Compound, Space group, System, Functional, Remark, Result
gas-phase reaction SiH(CH3)(OH)2 + H2O → SiH(OH)3 + CH4, -, -, CCSD(T)//ωB97X-D3(BJ), -, H(products) − H(reactants) at 298 K -115.2 kJ/mol
rutile TiO2, P42/mnm, "Zn_Ti center, charge -1, spin 1/2, about Cs symmetry, nucleus: O with 3 Ti at 1.91 to 2.04 Å, 2.77 Å from the atom with the most spin, mean of 2 alike", hybrid DFT (HSE06), this charge is never the stable one, a_iso(¹⁷O) -3.08 MHz; anisotropic ¹⁷O hyperfine coupling constant b (A∥ = a + 2b) -3.25 MHz; ¹⁷O quadrupolar coupling constant CQ 1.74 MHz; EFG asymmetry (Vxx − Vyy)/Vzz 0.75; spin density integrated over the atom's Voronoi cell 0.017 electrons; p-projected spin magnetization within the atom's PAW sphere 0.015 electrons
reaction Co(tmeda)Cl2* → Co(CH3N(CH2)CH2CH2N(CH3)CH3)Cl2* + H* on Co/Si-terminated CoSi(100) precovered with 6.4 Cl per nm², -, "1.56 nm² cell, tmeda: tetramethylethylenediamine", RPBE//rev-vdW-DF2, "the barrier may be too low, as DFT didn't follow the whole path; the clean surface was searched harder than the layer; it binds differently on the clean surface", "TS energy shift, covered minus clean surface, gas-referenced 2.72 eV"
the Σ19 (116)[1-10] symmetric tilt grain boundary in fcc Rh, -, -, r²SCAN + Landauer transport, this method missed its lab check, RA product 0.405 fΩ m²
amorphous indium gallium oxide with an atomic In:Ga ratio of 1:5, -, "In atom (bonded to 5 O; 3.07 Å from the defect) at interstitial H (charge -1; as a hydroxyl; nearest metals Ga at 2.5 Å, In at 2.7 Å, Ga at 2.7 Å, Ga at 2.9 Å and Ga at 2.9 Å)", DFT (r2SCAN), "not checked against measurements; a learned potential made the glass; metals trap two of the electrons, and in HSE06 such forms are almost never as stable as charge +1; without the cell's charged background, about 0.2 eV higher per unit of positive charge; with the core hole its sign may differ", In 1s BE shift (initial state only) vs. mean In BE of the defect-free film -0.08 eV; initial-state indium 1s core-electron binding energy minus that of the same atom without the defect -0.17 eV
ZrB2, P6/mmm, Rh migration by the interstitial mechanism, optB86b-vdW on r²SCAN geometries, not checked against measurements, "migration barrier within the (001) plane 2.84 eV; 3D migration barrier 3.15 eV; ΔE (true interstitial − most stable form, on a host atom's site) 2.37 eV; Em for the direct interstitial mechanism, solute never residing on a host site 0.47 eV"
a 6-atom Sb cluster on monolayer MoSe2, -, unreacted with the surface, rev-vdW-DF2, the same calculation in r2SCAN+rVV10 missed its lab check; the flat form isn't level, energy of the heaped or upright form relative to the flat-lying form -1.61 eV
amorphous gallium zinc oxide with an atomic Ga:Zn ratio of 1:5, -, "H atom (neighbours Zn at 1.63 Å (which has 3 O), Zn at 1.85 Å (3 O); nearest O at 2.93 and 3.01 Å) at an O vacancy holding one H (charge +1; as H on metal; the missing O was bonded to 4 Zn; nearest metals Zn at 1.8 Å, Zn at 1.9 Å, Zn at 2.6 Å, Zn at 2.7 Å and Zn at 3.1 Å)", LAK on r²SCAN geometries, "such values missed their lab check, which had only other elements; a learned potential made the glass", ²H C_Q 0.059 MHz; electric-field-gradient (EFG) asymmetry η 0.29
bare Co(0001), -, "surface Co atom (bonded to 9 Co, and to N of the adsorbate; 0.3 Å above the adsorbate-free surface's top heavy atom) beside intact adsorbed NEt3, coverage 1.19 per nm²", r²SCAN+rVV10, -, smallest bond length d(Co–Co) 2.49 Å; length of the longest cobalt–cobalt bond 2.61 Å; r(Co_surf–N_ads) 2.28 Å
ordered Mg0.5Zn0.5O, Pmc21, "Re_Zn center, an ordered alloy", DD-RSH-CAM, "spin-orbit coupling matters here, and is left out; less sure for a partly filled d or f shell; a charge may not be stable; the host's gap may be too wide", charge-state transition level (2+/+) referenced to the VBM 4.54 eV; charge-state transition level (2+/+) under the CBM 1.19 eV; charge-state transition level (+/0) referenced to the VBM 4.75 eV; donor ionization energy (+/0) 0.99 eV; acceptor ionization energy (0/-) 5.63 eV; charge-state transition level (0/-) under the CBM 0.10 eV
MgZn7Se8, F-43m, "interstitial Li, an ordered alloy", hybrid DFT (HSE06), a lower state may be missing; this method missed its lab check, "maximum stable charge state, q_max 1 e; q_min (lowest stable charge state) 0.00 e"
NbSi2, P6222, "free-standing 1.62 nm thick (10-10) film, 23 atomic layers, both faces Si-terminated and cut 0.66 Å above the next Si layer, 300 K, current along [0001]", RPBE on rescaled r²SCAN geometries, not checked against measurements, width-normalized ballistic conductance at ΔEF = -0.2 eV 4.55 G₀/nm; width-normalized ballistic conductance at ΔEF = -0.1 eV 4.50 G₀/nm; width-normalized ballistic conductance at ΔEF = +0.1 eV 5.06 G₀/nm; width-normalized ballistic conductance at ΔEF = +0.2 eV 4.15 G₀/nm